Simulation summary

Q: What does r2SCAN on HSE06 geometries give for Bi on a lattice site adjacent to Au on a lattice site in diamond cubic Si (charge +1, spin 3/2, about C3v symmetry, nucleus: Bi with 3 Si at 2.62 Å and 1 Au at 2.75 Å, part of the defect, 2.75 Å from the atom with the most spin) (remark: the ground state is unsure)?
A: The ∫(ρ↑ − ρ↓) dV over the atom's Voronoi cell is 0.194 electrons.

Q: What does PBEsol on HSE06 geometries give for Ba on Hf's site next to S on O's site in monoclinic HfO2 (P21/c) (charge +1, spin 1/2, on the O site with 3 Hf at a mean 2.08 Å, about C1 symmetry, nucleus: Ba with 7 O at 2.34 to 3.36 Å and 1 S at 2.84 Å, part of the defect, 2.84 Å from the atom with the most spin) (remark: this charge is never the stable one)?
A: The ∫(ρ↑ − ρ↓) dV over the atom's Voronoi cell is 0.027 electrons.

Q: What does DD-PBE0 on HSE06 geometries give for As on Si's site next to Mg on Si's site in 4H-SiC (P63mc) (4H polytype, charge +1, spin 1, on the hexagonal site of Si and the quasi-cubic site of Si, about Cs symmetry, nucleus: Si with 4 C at 1.86 to 1.90 Å, 1.86 Å from the atom with the most spin)?
A: The ∫(ρ↑ − ρ↓) dV over the atom's Voronoi cell is 0.004 electrons.

Task: estimate the r2SCAN on HSE06 geometries result for a vanadium substitutional on Ti in anatase TiO₂ (I4₁/amd) (charge +2, spin 1/2, about C1 symmetry, nucleus: O with 3 Ti at 1.91 to 2.00 Å, 2.72 Å from the atom with the most spin, mean of 2 alike) (remark: a lower, rearranged state exists).
Answer: ∫(ρ↑ − ρ↓) dV over the atom's Voronoi cell 0.046 electrons

Q: What does r2SCAN on HSE06 geometries give for a Ti substitutional on Zr adjacent to a C substitutional on O in monoclinic ZrO₂ (charge +1, spin 1/2, on the O site with 3 Zr at a mean 2.09 Å, about C1 symmetry, nucleus: Zr with 7 O at 2.03 to 2.38 Å, 3.16 Å from the atom with the most spin) (remark: this charge is never the stable one)?
A: The ∫(ρ↑ − ρ↓) dV over the atom's Voronoi cell is 0.020 electrons.

Q: What does PBEsol on HSE06 geometries give for a Ge substitutional on Si adjacent to a C substitutional on Si in β-Si₃N₄ (P6₃/m) (charge +1, spin 1/2, about C1 symmetry, nucleus: Si with 4 N at 1.73 Å, 1.73 Å from the atom with the most spin)?
A: The ∫(ρ↑ − ρ↓) dV over the atom's Voronoi cell is 0.008 electrons.

Task: estimate the HSE06 result for Rh on Ga's site in InGaZnO4 (P2/m) (Ga and Zn ordered in rows, charge -1, spin 1/2, about Cs symmetry, nucleus: Zn with 4 O at 1.95 to 1.99 Å, 3.14 Å from the atom with the most spin, mean of 2 alike).
Answer: ∫(ρ↑ − ρ↓) dV over the atom's Voronoi cell 0.013 electrons, net s-electron spin within the atom's projector augmented-wave sphere -0.001 electrons and d-orbital spin population in the atom's PAW sphere 0.005 electrons

Task: estimate the r2SCAN on HSE06 geometries result for a Cr substitutional on Si in sinoite (Si₂N₂O) (charge +1, spin 1/2, about C1 symmetry, nucleus: Si with 1 O at 1.61 Å and 3 N at 1.71 to 1.76 Å, 3.07 Å from the atom with the most spin).
Answer: ∫(ρ↑ − ρ↓) dV over the atom's Voronoi cell 0.004 electrons

Q: What does r2SCAN on HSE06 geometries give for an Os substitutional on Al in wurtzite AlN (P6₃mc) (charge -2, spin 3/2, about C3v symmetry, nucleus: Os with 4 N at 2.10 to 2.21 Å, part of the defect and with the most spin)?
A: The ∫(ρ↑ − ρ↓) dV over the atom's Voronoi cell is 1.922 electrons.

Q: What does PBEsol on HSE06 geometries give for a P substitutional on Si adjacent to a B substitutional on Si in hafnon (HfSiO₄) (charge +1, spin 1/2, about Cs symmetry, nucleus: Hf with 8 O at 2.07 to 2.34 Å, 3.91 Å from the atom with the most spin)?
A: The ∫(ρ↑ − ρ↓) dV over the atom's Voronoi cell is -0.002 electrons.

Q: What does r2SCAN on HSE06 geometries give for Pt on a lattice site in α-Ge (at the measured lattice, charge -1, spin 1/2, about Cs symmetry, nucleus: Ge with 4 Ge at 2.44 to 2.46 Å, 3.87 Å from the atom with the most spin, mean of 2 alike) (remark: sensitive to the k-mesh)?
A: The ∫(ρ↑ − ρ↓) dV over the atom's Voronoi cell is 0.022 electrons.

Q: What does PBEsol on HSE06 geometries give for a missing O atom adjacent to an Y substitutional on La in A-type La₂O₃ (charge +1, spin 1/2, on the O site with 6 La at a mean 2.73 Å, about Cs symmetry, nucleus: La with 6 O at 2.30 to 2.72 Å, with the most spin, mean of 2 alike)?
A: The ∫(ρ↑ − ρ↓) dV over the atom's Voronoi cell is 0.125 electrons.